{"compound": "Ru8Si", "space_group": "I4/mmm", "method": "r2SCAN meta-GGA", "density [g/cm3]": 11.45, "avg. NN distance rNN [Å]": 2.613, "lattice parameter a [Å]": 8.016, "unit-cell edge length c [Å]": 3.775, "average distance from the Ru site to its 12 nearest neighbors [Å]": 2.667}
{"compound": "Li2TeI6", "space_group": "R-3", "method": "optB88-vdW", "remark": "without LO-TO splitting", "highest phonon wavenumber at q = 0 (without LO–TO splitting) [cm^-1]": 233}
{"compound": "Cu4Lu3YC4", "space_group": "Fmm2", "method": "DFT (PBEsol)", "atomic volume [Å³ per atom]": 15}
{"compound": "CsNaLiSb", "space_group": "P21/m", "method": "DFT (PBEsol)", "lowest q = 0 optical phonon frequency ν_opt (minus sign if imaginary) [cm^-1]": 41.34}
{"compound": "Co3PtGe4", "space_group": "C2/m", "system": "on the lattice of Co3NiGe4", "method": "HSE12s", "DOS near EF (about ±0.2 eV) [states/eV per atom]": 0.233}
{"compound": "NiCa4O6", "space_group": "R-3c", "method": "r2SCAN meta-GGA", "bulk modulus B [GPa]": 125}
{"compound": "Pd3Mo", "space_group": "R-3m", "method": "MACE-MPA-0 (machine-learned potential)", "ΔHf [eV per atom]": -0.1}
{"compound": "CTe2", "space_group": "Pbcn", "system": "at 0.5 GPa", "method": "GLLB-SC", "remark": "doubtful", "electron effective mass [m0]": 0.63}
{"compound": "C12H12N2Te2", "space_group": "P-1", "system": "+1.5% uniaxial strain along [001]", "method": "r²SCANh", "calculated minimum vertical band gap [eV]": 2.132}
{"compound": "RuYPO", "space_group": "P4/nmm", "method": "DFT (PBEsol)", "calculated band gap [eV]": 0.0}
{"compound": "MoSr3S6", "space_group": "P21/c", "method": "r2SCAN meta-GGA", "remark": "doubtful", "electron effective mass [m0]": 0.45}
{"compound": "AlCrRh4Ga2", "space_group": "P4/mmm", "method": "r²SCAN+rVV10", "atomic volume [Å³ per atom]": 13}
{"compound": "beta-Li3N", "system": "+3% shear strain between [11-20] and [1-100]", "method": "BLYP", "electron effective mass [m0]": 0.39}
{"compound": "Al2WTi2", "space_group": "C2/m", "system": "+2.4% biaxial strain in the (001) plane", "method": "HSEsol", "DOS near EF (about ±0.2 eV) [states/eV per atom]": 0.427, "E(ε) − E(0) [meV/atom]": 14.90, "average in-plane stress (σxx + σyy)/2 (tensile > 0) [GPa]": 6.390}
{"compound": "Hf3B2", "space_group": "P4/mbm", "method": "r2SCAN meta-GGA", "density [g/cm3]": 12.73, "avg. NN distance rNN [Å]": 2.280, "lattice parameter a [Å]": 6.452, "unit-cell edge length c [Å]": 3.492, "mean radius of the first coordination shell around the hafnium site [Å]": 2.723}
{"compound": "Zn2Be2STe3", "space_group": "Pmm2", "method": "TASK", "calculated minimum vertical band gap [eV]": 2.758}
{"compound": "Na2Zn2AsP", "space_group": "P-4m2", "method": "r2SCAN meta-GGA", "electron effective mass [m0]": 0.06}
{"compound": "Ga4CoRu3La2", "space_group": "P-4m2", "method": "HSE06 hybrid DFT", "calculated band gap [eV]": 0.0}
{"compound": "Ti3Hf3Ge2Si", "space_group": "P-62m", "method": "DFT (PBEsol)", "atomic volume [Å³ per atom]": 17}
{"compound": "Ag5ScMg4", "space_group": "P4/mmm", "method": "PET-OMat-S (machine-learned potential)", "ΔHf [eV per atom]": -0.3}
{"compound": "tetragonal ReCsO4", "space_group": "I41/amd", "system": "at 8 GPa", "method": "DFT (PBEsol)", "atomic volume [Å³ per atom]": 17}
{"compound": "AlHg2CuSe4", "space_group": "Cm", "system": "+2% uniaxial strain along [001]", "method": "HSE06 hybrid DFT", "calculated minimum vertical band gap [eV]": 0.610}
{"compound": "Cu7W", "space_group": "Fm-3m", "method": "GFN1-xTB (tight binding)", "lowest q = 0 optical phonon frequency ν_opt (minus sign if imaginary) [cm^-1]": 47.83}
{"compound": "SnZrSr2O6", "space_group": "P4/mmm", "method": "DFT (PBEsol)", "atomic volume [Å³ per atom]": 14}